r2SCAN+rVV10 gives non-crystalline Zn20.4Sn12.1Al5Ga4.2O58.3 (remark: a learned potential made the glass; this method failed its lab check; its conductivities tend to be low) a κ_AF at 300 K of 0.777 W m⁻¹ K⁻¹ and a thermal diffusivity a (T = 300 K) of 0.300 mm²/s. r2SCAN with HSE06's shift predicts that non-crystalline Zn31.6Sn7.9Hf4.4O56.1 (remark: a learned potential made the glass) has a real part of the refractive index at 633 nm of 2.036. r2SCAN with HSE06's shift gives non-crystalline Zn26.6Hf12Al4.3O57.1 (remark: a learned potential made the glass) a real part of the refractive index at 633 nm of 1.984. r2SCAN+rVV10 predicts that non-crystalline Sn19.4In6.5W6.5O67.7 (remark: a learned potential made the glass) has a harmonic vibrational heat capacity per unit mass at 100 K of 0.151 J/g·K, a harmonic vibrational heat capacity per unit mass at 150 K of 0.223 J/g·K, a harmonic vibrational heat capacity per unit mass at 200 K of 0.278 J/g·K, a harmonic vibrational heat capacity per unit mass at 250 K of 0.321 J/g·K, a harmonic vibrational heat capacity per unit mass at 300 K of 0.352 J/g·K and a harmonic vibrational heat capacity per unit mass at 400 K of 0.393 J/g·K. r2SCAN+rVV10 gives non-crystalline Ta18.6Bi14O67.4 (remark: a learned potential made the glass) a site-averaged Bi Born charge of 4.42 e, a site-averaged O Born charge of -2.59 e and a site-averaged Ta Born charge of 6.05 e. r²SCAN predicts that the point defect B_Ge in non-crystalline GeO2 (site-averaged, E_F at the VBM, referenced to α-rhombohedral B and elemental Ge) (remark: the same calculation in HSE06 failed its lab check; a learned potential made the glass) has a formation energy in charge state 0 of 0.26 eV and a formation energy in charge state -1 of 1.56 eV. r2SCAN+rVV10 gives amorphous As27In10Se63 (remark: a learned potential made the glass) a mass density of 4.696 g/cm^3, an elastic modulus (E) of 17.693 GPa, a ⟨CN⟩ of 2.700, a mean bond distance of 2.513 angstrom and a formation energy per atom (E_form) of -0.153 eV atom⁻¹. r2SCAN+rVV10 gives non-crystalline La23.4Si14.3Al2O47.7N12.7 (remark: a learned potential made the glass) a harmonic vibrational heat capacity per unit mass at 500 K of 0.468 J/g·K and a harmonic vibrational heat capacity per unit mass at 600 K of 0.487 J/g·K. r2SCAN+rVV10 gives amorphous Ag21Sb7S72 (remark: a learned potential made the glass) a mass density of 3.936 g/cm^3, an elastic modulus (E) of 24.195 GPa, a mean bond distance of 2.433 angstrom and a formation energy per atom (E_form) of 0.020 eV atom⁻¹. r2SCAN+rVV10 predicts that amorphous As30Ge26Te44 (remark: a learned potential made the glass) has a harmonic vibrational heat capacity per unit mass at 100 K of 0.191 J/g·K, a harmonic vibrational heat capacity per unit mass at 150 K of 0.221 J/g·K, a harmonic vibrational heat capacity per unit mass at 200 K of 0.235 J/g·K, a harmonic vibrational heat capacity per unit mass at 250 K of 0.242 J/g·K, a harmonic vibrational heat capacity per unit mass at 300 K of 0.246 J/g·K and a harmonic vibrational heat capacity per unit mass at 400 K of 0.250 J/g·K. r2SCAN+rVV10 gives non-crystalline Ta21.1La10.4O68.5 (remark: a learned potential made the glass) a harmonic vibrational heat capacity per unit mass at 500 K of 0.349 J/g·K and a harmonic vibrational heat capacity per unit mass at 600 K of 0.361 J/g·K. r2SCAN+rVV10 predicts that non-crystalline Nb23.5Ga4.5Si2.1O69.8 (remark: a learned potential made the glass) has a 300 K min. thermal conductivity (Cahill-Pohl) of 0.83 W m⁻¹ K⁻¹, a Cahill-Pohl lower limit to the thermal conductivity at high T of 0.90 W m⁻¹ K⁻¹, a P-wave velocity V_P of 4.46 km/s and a transverse elastic wave velocity of 2.59 km/s.